Calculated properties

Ti2ON2 [P1, No. 1]
functional: DFT-r2SCAN
conduction-band density-of-states effective mass: 0.95 m_e
conduction band effective density of states N_c at room temperature: 2.3e+19 per cm³
splitting between the lowest and second-lowest conduction bands: 0.65 eV
effective mass (holes): 1.5 m_e
m*_DOS,h: 2.1 m_e
valence band effective density of states N_v at room temperature: 7.9e+19 per cm³

AgCu3In4Te8 [P1]
functional: r2SCAN+rVV10
conduction-band density-of-states effective mass: 0.058 m_e
conduction band effective density of states N_c at room temperature: 3.5e+17 per cm³
splitting between the lowest and second-lowest conduction bands: 1.01 eV
effective mass (holes): 0.52 m_e
m*_DOS,h: 1.3 m_e
valence band effective density of states N_v at room temperature: 3.9e+19 per cm³

CdK6Te4 [P6_3mc, No. 186]
functional: r2SCAN+rVV10
conduction-band density-of-states effective mass: 0.31 m_e
conduction band effective density of states N_c at room temperature: 4.4e+18 per cm³
splitting between the lowest and second-lowest conduction bands: 0.94 eV
effective mass (holes): 1.1 m_e
m*_DOS,h: 1.5 m_e
valence band effective density of states N_v at room temperature: 4.5e+19 per cm³

C16H12I2 [R-3m, No. 166]
functional: r2SCAN+rVV10
conduction-band density-of-states effective mass: 1.5 m_e
conduction band effective density of states N_c at room temperature: 4.7e+19 per cm³
splitting between the lowest and second-lowest conduction bands: 1.22 eV
effective mass (holes): 1.8 m_e
m*_DOS,h: 5.0 m_e
valence band effective density of states N_v at room temperature: 2.8e+20 per cm³

nickel aluminate [Imma, No. 74]
functional: r2SCAN+U
conduction-band density-of-states effective mass: 4.5 m_e
conduction band effective density of states N_c at room temperature: 2.4e+20 per cm³
energy separation to the next conduction band of the same spin: 0.04 eV
effective mass (holes): 1.5 m_e
m*_DOS,h: 4.1 m_e
valence band effective density of states N_v at room temperature: 2.1e+20 per cm³

HfSrN2 [P4/nmm, No. 129]
functional: DFT-r2SCAN
conduction-band density-of-states effective mass: 1.0 m_e
conduction band effective density of states N_c at room temperature: 2.7e+19 per cm³
splitting between the lowest and second-lowest conduction bands: 0.70 eV
effective mass (holes): 0.70 m_e
m*_DOS,h: 2.1 m_e
valence band effective density of states N_v at room temperature: 7.8e+19 per cm³

Zn4LiAs3 [R-3m, No. 166]
functional: DFT-r2SCAN
conduction-band density-of-states effective mass: 1.1 m_e
conduction band effective density of states N_c at room temperature: 2.8e+19 per cm³
splitting between the lowest and second-lowest conduction bands: 1.07 eV
effective mass (holes): 0.56 m_e
m*_DOS,h: 1.0 m_e
valence band effective density of states N_v at room temperature: 2.5e+19 per cm³

SnCrNaF6 [P-31c, No. 163]
functional: r2SCAN+U
conduction-band density-of-states effective mass: 4.2 m_e
conduction band effective density of states N_c at room temperature: 2.1e+20 per cm³
energy separation to the next conduction band of the same spin: 0.08 eV
energy separation to the opposite-spin conduction band minimum: 0.89 eV
effective mass (holes): 1.7 m_e
m*_DOS,h: 1.7 m_e